Computed values

Crystal  Symmetry  System  Functional  Remark  Result
gas-phase ligand exchange Ni(CH2CHCH2)Cp + Al(C2H5)3 → Ni(C2H5)Cp + Al(CH2CHCH2)(C2H5)2  -  -  ωB97M-V//ωB97X-D3(BJ)  spin-contaminated  Eckart κ(T) for the highest transition state at T = 100 °C 1; Eckart κ(T) for the highest transition state at T = 200 °C 1; Eckart κ(T) for the highest transition state at T = 300 °C 1; Eckart κ(T) for the highest transition state at T = 400 °C 1
CHCN* → CH* + CN* on Hf/N-terminated HfN(100)  -  -  harmonic transition-state theory on r2SCAN+rVV10//rev-vdW-DF2  the same calculation in rev-vdW-DF2 missed its lab check on barriers; the barrier may be too low, as DFT didn't follow the whole path  log10(k_f/s⁻¹) at 200 °C -13.4; log10(k_f/s⁻¹) at 300 °C -8.8; log10(k_f/s⁻¹) at 400 °C -5.5; common logarithm of the rate constant of the back reaction in s⁻¹ per site, at 300 °C and unit coverages 2.4
the reaction SiH3CH3* → SiH2CH3* + H* on Si-terminated tetragonal WSi2(112) precovered with 18.5 W per nm²  -  1.24 nm² cell  optB88-vdW//rev-vdW-DF2  not checked against measurements; an adsorbed state may be short-lived; it may split as it lands; the layer is metastable  reaction energy with each species adsorbed separately -1.08 eV
a-Si3N4 terminated by F (4.3 nm⁻²) and NH (4.3 nm⁻²)  -  C atom (bonded to 3 H and N; one of 2 alike) of intact adsorbed HNMe2, surface coverage 0.86 nm⁻²  r2SCAN ΔSCF on r2SCAN+rVV10 geometries  not checked against measurements; one small patch, and a learned potential made the glass; the surface is metastable, as it has a lower form  C 1s binding energy shift with respect to C bonded to 3 H and N in gas-phase dimethylamine 0.12 eV; initial-state part of the C 1s shift (relative to C bonded to 3 H and N in gaseous HNMe2) 1.35 eV; final-state (screening) part of the C 1s shift (relative to C bonded to 3 H and N in gaseous HNMe2) -1.23 eV
reaction HI* → H* + I* on Ru(0001) precovered with 1.3 dmpd per nm²  -  1.59 nm² cell, dmpd: 2,4-dimethylpentadienyl  rev-vdW-DF2  this method missed its lab check on clean surfaces' barriers; any barrier to entering the layer is left out; the saddle is mainly another motion than the bond's breaking  energy of the activated complex relative to the reactant in the gas phase -0.58 eV
gas-phase dissociative electron attachment e⁻ + Hf(NHMe)(NMe2)3 → Hf(NMe2)3 + NHMe⁻  -  -  r2SCAN-D4//ωB97X-D3(BJ)  not checked against measurements  reaction threshold energy from thermochemistry at 0 K 3.80 eV
amorphous indium gallium oxide with an atomic In:Ga ratio of 1:5  -  In atom (bonded to 5 O and 1 H; to 6 O without the defect; 1.86 Å from the defect) at an O vacancy holding one H (charge -1; as H on metal; the missing O was bonded to 1 In and 2 Ga; nearest metals Ga at 1.3 Å, Ga at 2.0 Å, In at 2.2 Å, Ga at 3.5 Å and Ga at 3.6 Å)  r2SCAN  such values missed their lab check, which had only other elements; a learned potential made the glass; metals trap two of the electrons, and in HSE06 such forms are almost never as stable as charge +1  ¹¹⁵In NMR quadrupolar coupling parameter C_Q 250 MHz; EFG asymmetry parameter η 0.73
surface-hydroxylated m-HfO2(-111) (2.3 OH_t and 2.3 OH_br per nm²)  -  Cl atom (bonded to Hf of the surface) of reacted PCl3 (split into Cl2P (on Hf and O) and Cl (on Hf)), surface coverage 0.76 nm⁻²  r2SCAN ΔSCF on r2SCAN+rVV10 geometries  not checked against measurements; other products may be lower  ΔBE(Cl 2p3/2) vs. Cl bonded to P in PCl3(g) -3.61 eV; initial-state component of the Cl 2p3/2 binding energy shift with respect to Cl bound to P in gaseous PCl3 -2.46 eV; screening contribution to the Cl 2p3/2 binding energy shift with respect to Cl bound to P in gaseous PCl3 -1.15 eV
elementary step Al(CH3)2Cl* + RuF5* → Al(CH3)2ClF* + RuF4* on Al/Ru-terminated RuAl(110)  -  -  r2SCAN+rVV10//rev-vdW-DF2  the same calculation in rev-vdW-DF2 missed its lab check; the path may rise further; only an estimate, as no saddle converged; the slab's lower magnetic state isn't used; further bonds break past the saddle  barrier height from the separately adsorbed reactants 0.18 eV
a-In–Ga–Zn–O with cation ratio In:Ga:Zn = 1:3:6  -  O atom (bonded to 1 In and 3 Zn; 3.43 Å from the defect) at two interstitial H from a split H2 (charge 0; as one H on metal and a hydroxyl; the metals nearest to either H are Zn at 1.7 Å, Zn at 1.8 Å, Ga at 2.3 Å, Zn at 2.5 Å and In at 2.7 Å)  HSE06 on r2SCAN geometries  such values missed their lab check; a learned potential made the glass; the sign means little, as η is near 1  nuclear quadrupole coupling constant C_Q of ¹⁷O -1.79 MHz
reaction AlH3(N(CH3)3)* → AlH3* + N(CH3)3* on Al/Sc-terminated Al3Sc(111) precovered with 2.5 acac per nm²  -  2.03 nm² cell, acac: acetylacetonate  RPBE//rev-vdW-DF2  it may split as it lands; the barrier may be too high, as the path starts above the reactants' lowest state; the reactant is unbound in this method, so this means little  activation energy from the adsorbed reactant 0.53 eV
HZO (HfZrO4)  Pc, No. 7  pair made of a missing O atom and a missing Zr atom, O site, 2 Hf + 1 Zr neighbours at a mean 2.11 Å, net moment 1 μB at charge +1 and 0 μB at charge 0, metastable form at charge 0  HISS  such values missed their lab check  vertical emission energy for radiative electron capture at charge state +1 2.69 eV; E_opt (vertical), electron photoionization to the conduction band from charge 0 6.08 eV
zinc-blende ZnSe  -  Mn interstitial defect  DD-RSH-CAM  -  closest manganese–selenium distance, charge state +2 2.50 Å; closest manganese–selenium distance, charge state +1 2.47 Å
splitting of the SiH(OH)-Si bond by NH2O⁻ at a (100)-type edge atom of a water-solvated ten-atom silicon cage with dangling bonds saturated by hydrogen  -  explicit solvation by 3 further H2O, 1 mol dm⁻³ etchant, by an associative mechanism  ωB97M-V/C-PCM//B3LYP-D4  this method missed its lab check  Gibbs free energy of the product complex relative to the separated reactants at 25 °C -87.5 kJ mol⁻¹
InGaZnO4 in a low-density amorphous state at 5.53 g/cm³  -  In atom (neighbours O at 2.08, 2.13 and 2.26 Å; H at 1.69 Å; nearest metal Ga at 3.37 Å; 1.69 Å from the defect) at an O vacancy with one H 2.7 Å away (charge -1; as H on metal; the missing O was bonded to 2 In and 1 Zn; the metals nearest to the vacant site are Zn at 1.7 Å, In at 1.7 Å, In at 2.3 Å, Zn at 3.2 Å and In at 3.3 Å)  r2SCAN ΔSCF  not checked against measurements; a learned potential made the glass; metals trap two of the electrons, and in HSE06 such forms are almost never as stable as charge +1; without the cell's charged background, about 0.2 eV higher per unit of positive charge  ΔBE(In 3d) relative to the In mean in the defect-free film -0.06 eV
wurtzite Al0.75Sc0.25N with 4.17% Ca and 4.17% Si on the cation sublattice  -  zero stress, one Al32Sc12Si2Ca2N48 SQS supercell, coherent switching path through the planar layered-hexagonal structure  PBEsol  not checked against measurements  switching barrier E_b 102.7 meV per formula unit; relative energy of the reversed state (initial state = 0, dopants not redistributed) 15.0 meV per formula unit; switched charge density along c divided by two (P_s) 113.8 μC/cm²
α-alumina  -  pair made of Hf on the Al site and Zr on the Al site, global-minimum configuration found for each charge state  r2SCAN  not checked against measurements  lowest eigenvalue of the elastic dipole tensor in charge state 0 (positive for lattice expansion) 25.7 eV; middle principal value of the elastic dipole tensor P_ij at q = 0 (positive = expands the crystal) 41.7 eV; largest principal value of the elastic dipole tensor in charge state 0 (positive for lattice expansion) 41.7 eV
clean Cu(110)  -  O atom (in C6H5CoO; bonded to C) of the adsorbed product of the step CoCp(CO)2 → Co(C5H5)(CO)* + CO*, surface coverage 0.93 nm⁻²  PBEsol ΔSCF on r2SCAN+rVV10 geometries  not checked against measurements; the product may have lower forms  E_B(O 1s) plus adsorbate-free surface work function, minus E_B of O bonded to C in gaseous CoCp(CO)2 -3.24 eV
gaseous WF4  -  name: tungsten tetrafluoride  binary-encounter-Bethe (BEB) theory on G0W0 levels//ωB97X-D3(BJ)  not checked against measurements  total electron-impact ionization cross section at 10 eV 0.0497 Å²; total electron-impact ionization cross section at 12 eV 0.309 Å²; total electron-impact ionization cross section at 15 eV 0.662 Å²; total electron-impact ionization cross section at 20 eV 1.91 Å²; total electron-impact ionization cross section at 30 eV 4.62 Å²; total electron-impact ionization cross section at 50 eV 7.36 Å²
acid dissociation [Y(C2H4NO2)(H2O)6]²⁺ ⇌ [Y(C2H4NO2)(OH)(H2O)5]⁺ + H⁺ in water  -  ligand, in any protonation state: glycinate  ωB97M-V/C-PCM//B3LYP-D4 with no outer waters and a literature proton hydration energy  the same calculation in ωB97M-V/SMD missed its lab check  acid dissociation exponent at 25 °C 4.1
amorphous In-Zn oxide (In:Zn = 1:5)  -  O atom (bonded to 1 In and 3 Zn; 3.78 Å from the defect) at an O vacancy holding one H (charge +1; as H on metal; the missing O was bonded to 2 In and 2 Zn; nearest metals Zn at 2.0 Å, Zn at 2.0 Å, In at 2.2 Å, In at 2.9 Å and Zn at 3.2 Å)  r2SCAN  not checked against measurements; a learned potential made the glass; without the cell's charged background, about 0.2 eV higher per unit of positive charge; with the core hole its sign may differ  initial-state O 1s core-level binding energy shift relative to the O average in the defect-free film -0.19 eV; O 1s BE shift (initial state only, same atom, defective minus pristine) -0.12 eV
gas-phase dissociative electron attachment e⁻ + MnCp(CO)2(PF3) → Mn(CO)2(PF3) + Cp⁻  -  -  ωB97M-V//ωB97X-D3(BJ)  not checked against measurements; the double hybrid and the other functionals disagree  reaction threshold energy from thermochemistry at 0 K 2.99 eV
(110) face of GaAs with no preadsorbed species  -  etch step (*As)2(*AsH)GaF → the surface without it + GaF(g) (GaF leaving; once the site has reacted with 1 HF), supercell cross-section 1.35 nm²  HSE06-D3(BJ)//r2SCAN+rVV10  not checked against measurements; a spin crossing wasn't calculated; it's only for a move to another site; the saddle may be that of another motion  ΔE_overall (maximum of later-state minus earlier-state energy, incl. desorption) 2.83 eV
Si3Ge:P (host space group P-4m2, [P] = 3.8×10²⁰ cm⁻³, 1.04% of Si sites)  -  ordered alloy, neutral dopants in periodic images, 4 Si neighbours, cell of undoped host at r2SCAN, -42m, no SOC  LAK on r2SCAN geometries  the same calculation in HSE06 missed its lab check; another form is close in energy, and other methods may prefer it  calculated ΔE_g on doping (host-like band edges) 0.001 eV
wurtzite aluminum nitride  P6_3mc, No. 186  pair made of Li on the Al site and Mg on the Al site, charge -1, spin 1, about Cs symmetry, nucleus: Mg with 4 N at 2.01 to 2.05 Å, part of the defect, 2.02 Å from the atom with the most spin  r2SCAN on HSE06 geometries  the isotropic part lacks core polarization  ²⁵Mg Fermi contact term a_iso 1.75 MHz; anisotropic ²⁵Mg hyperfine coupling constant b (A∥ = a + 2b) -0.28 MHz
gaseous InMe(NMe3)  -  name: methyl(trimethylamine)indium  binary-encounter-Bethe (BEB) theory on G0W0 levels//ωB97X-D3(BJ)  not checked against measurements  electron-impact ionisation rate coefficient for Maxwellian electrons at kT = 2 eV 1.6e-15 m³/s; electron-impact ionisation rate coefficient for Maxwellian electrons at kT = 3 eV 7.9e-15 m³/s; electron-impact ionisation rate coefficient for Maxwellian electrons at kT = 5 eV 3.7e-14 m³/s; electron-impact ionisation rate coefficient for Maxwellian electrons at kT = 10 eV 1.6e-13 m³/s
amorphous In-Ga-Zn oxide (In:Ga:Zn = 2:3:1)  -  In atom (bonded to 5 O; 2.65 Å from the defect) at interstitial H (charge -1; as a hydroxyl; nearest metals Ga at 2.5 Å, In at 2.7 Å, In at 2.8 Å, In at 3.0 Å and Ga at 3.0 Å)  r2SCAN  not checked against measurements; a learned potential made the glass; it may ionize in a larger cell; metals trap two of the electrons, and in HSE06 such forms are almost never as stable as charge +1; without the cell's charged background, about 0.2 eV higher per unit of positive charge; with the core hole its sign may differ  initial-state In 1s core-level binding energy shift relative to the In average in the defect-free film 0.36 eV; In 1s BE shift (initial state only, same atom, defective minus pristine) 0.12 eV
a-SiO2 of ordinary density, built by bond switching, containing one interstitial W atom  -  charge q = +3, E_F − E_VBM = E_g/2, mean of the per-cell minimum-energy sites  r2SCAN  not checked against measurements; the glass is a bond-switching model  E_sol vs. bulk W 9.61 eV; solution energy (atomic W reference) 1.69 eV
aqueous-phase silicon–oxygen bond scission by H2PO4⁻ in silicon oxynitride modeled as the Si(NH2)3-OSiH3 cluster  -  explicit solvation by 3 further H2O, 1 mol dm⁻³ etchant, by an associative mechanism  ωB97M-V/C-PCM//B3LYP-D4  this method missed its lab check  relative Gibbs energy of the pre-reactive complex (25 °C, separated reactants as zero) 18.6 kJ mol⁻¹; ΔG‡(TS1) vs. separated reactants (Si–O formation + H transfer, 25 °C) 53.7 kJ mol⁻¹; free energy of intermediate 1 (adduct) at 25 °C with respect to the separated reactants -3.3 kJ mol⁻¹; G_rel of the 2nd TS (H transfer, 25 °C, reference: reactants at infinite separation) 17.1 kJ mol⁻¹; relative Gibbs energy of the adduct INT2 (25 °C, separated reactants as zero) -4.7 kJ mol⁻¹; ΔG(separated reactants → adduct IM3) at 25 °C 41.6 kJ mol⁻¹
Rh(CH2CHCH2)(CO)2* → Rh(CH2CHCH2)(CO)* + CO* on NH-precovered Rh(211) (7.5 NH/nm²)  -  cell cross-section 1.07 nm^2  optB88-vdW//rev-vdW-DF2  the same calculation in rev-vdW-DF2 missed its lab check on clean surfaces' barriers; the layer rearranges into a higher form than its reference, and a lower one may exist; an earlier saddle may be higher  activation energy from the adsorbed reactant 0.12 eV; energy of the activated complex relative to the reactant in the gas phase -2.03 eV; transition-state destabilisation relative to the clean surface, both energies referenced to the gas (positive = less stable) 2.08 eV
amorphous Zn2SiO4  -  reaction Si-O + NH3 → Si-NH2 + H-O of one molecule with one Si-O bond, at one 1.65 Å bond picked for a low product, with the attacked Si bonded to 4 O, and the leaving O to 1 Si and 2 Zn at angles of 119° and 123° to the bond  r2SCAN on r2SCAN+rVV10 geometries  not checked against measurements; a learned potential made the glass; other bonds change too; the search is unsure in glasses with a metal  pre-reaction complex (PRC) formation energy from the free gas molecule and the empty glass host 1.59 eV
Br-doped 2H-MoSe2 (P63/mmc) with 1% of Se sites substituted (3.2×10²⁰ cm⁻³)  -  neutral dopants periodically arranged in the layered bulk, cell fixed to the undoped r2SCAN+rVV10 one, spin-orbit interaction omitted  r2SCAN on r2SCAN+rVV10 geometries  the same calculation in HSE06 missed its lab check; the mass is rough, as the band is strongly mixed; the sampled k-points may miss some valleys  electron conductivity effective mass 0.631 m0; ω_p (unscreened) 0.840 eV